First-principles data

When the (110) surface of YbPtSb (F-43m) (11.5 Å film) is calculated with PET-OMat-S (machine-learned potential), the E_surf is 1.1 J/m2.
We ran r2SCAN meta-GGA on a (1 1 0) slab of tetragonal ScVFe₂ (P4/mmm) (8.2 Å thick layer) (remark: doubtful: a missing or small moment may come from starting with too little spin, or none) and found that its E_surf is 2.3 J/m2.
We ran PET-OMAD-S (machine-learned potential) on the (100) surface of Cd4ZnS4Se (Imm2) (8.1 Å film) and found that its E_surf is 0.4 J/m2.
We ran HSE06 hybrid DFT on the (110) surface of BaSr3S4 (P4/mmm) (9.1 Å film) and found that its E_surf is 0.4 J/m2.
We ran rev-vdW-DF2 on a (0 0 1) slab of orthorhombic SrPb₂F₆ (Immm) (18.6 Å thick layer) (remark: doubtful: it includes the strain energy of another functional's geometry) and found that its E_surf is 0.4 J/m2.
We ran GAM on a (11-20) slab of rhombohedral CoPd₃ (R-3m) (4.0 Å thick layer) and found that its E_surf is 1.4 J/m2.
When a (1 0 0) slab of TlSe-type In₀.₅Ga₀.₅Te (I4/mcm) (16.5 Å thick layer) is calculated with PET-OMat-S (machine-learned potential), the E_surf is 0.1 J/m2.
We ran MACE-MPA-0 (machine-learned potential) on a (1 0 0) slab of tetragonal SrCa₂Pd₂ (P4/mbm) (15.8 Å thick layer) and found that its E_surf is 0.5 J/m2.